Computed values

* α-cristobalite SiO2(101) with 4.9 single silanols per nm², band of the antisymmetric Si-O stretch of O bonded to two Si (one mode per cell) at the reacting site before the step O-SiMe3* + Si2Cl6 → O-Si(SiCl3)Cl2* + SiMe3Cl (earlier: SiMe3(NMe2) binds at O-H and loses NMe2 as HNMe2; SiCl3 = trichlorosilyl), 1.6 nm² cell: GGA-PBEsol mean length of the stretching bonds 1.637 Å